{"compound": "delafossite CuCoO2", "space_group": "R-3m", "system": "(01-15) surface, no spin", "method": "r2SCAN+U", "surface energy γ [J/m^2]": 1.79}
{"compound": "(11-1) Cu2CdGe3S8 surface", "space_group": "P2, monoclinic", "method": "r2SCAN", "remark": "may be polar", "surface energy γ [J/m^2]": 0.52}
{"compound": "HfZr7Si10Se2", "space_group": "Amm2, orthorhombic", "method": "r2SCAN", "modulus of rigidity [GPa]": 92, "Young modulus [GPa]": 223}
{"compound": "MgNb4C2", "space_group": "P63/mmc, hexagonal", "method": "r2SCAN", "heat of formation [eV per atom]": -0.43}
{"compound": "H2TeO4", "space_group": "P21/c", "method": "r2SCAN+rVV10", "theoretical density [g/cm³]": 4.98, "ΔE vs. competing phases [meV atom⁻¹]": -2, "cohesion energy [eV per atom]": 3.69}
{"compound": "Fe5AsTe3", "space_group": "P4mm, tetragonal", "method": "r2SCAN", "mean atomic volume [Å^3/atom]": 20.7}
{"compound": "Ca9Ir", "space_group": "P-3m1, trigonal", "method": "r2SCAN", "heat of formation [eV per atom]": -0.01}
{"compound": "(101) NaSr3LaTi5O15 surface", "space_group": "I-42m, tetragonal", "method": "r2SCAN", "surface energy γ [J/m^2]": 1.33}
{"compound": "Zr6VBr11", "space_group": "P-1", "system": "(1-10) surface", "method": "r2SCAN+rVV10", "surface energy γ [J/m^2]": 0.21}
{"compound": "Li2SiH6", "space_group": "P42/mnm, tetragonal", "method": "r2SCAN", "heat of formation [eV per atom]": -0.17}
{"compound": "La2Zr3Ru2SnTe", "space_group": "P4/nmm, tetragonal", "method": "r2SCAN", "heat of formation [eV per atom]": -0.94}
{"compound": "FeNi6Pt2", "space_group": "C2/m, monoclinic", "method": "r2SCAN", "largest atom-resolved magnetic moment [μB]": 3.23, "volume magnetization μ0M [T]": 0.91, "absolute spin polarisation at the Fermi level [%]": 64, "energy by which FM order is favored over the best competing order [meV per magnetic atom]": 31}